Simulation summary

Crystal & Space group & Functional & Remark & Result \\
\hline
Cr2 Si2 Tb1 & No. 139 & DFT-r2SCAN & - & net moment of the non-4f electrons 0.00 μB per formula unit \\
PrCr2B6 & Immm & DFT-r2SCAN & - & net moment of the non-4f electrons 0.00 μB per formula unit \\
RhPm$_{7}$Br$_{12}$ & R$\bar{3}$, no. 148 & r2SCAN+rVV10 & 4f levels left out & net moment of the non-4f electrons 0.00 μB per formula unit; percent spin polarization at the Fermi level excluding 4f moments 91 \\
B2 HgNd & - & DFT-r2SCAN & - & net moment of the non-4f electrons 0.47 μB per formula unit; magnetisation excluding the 4f contribution 0.099 T; percent spin polarization at the Fermi level excluding 4f moments 48 \\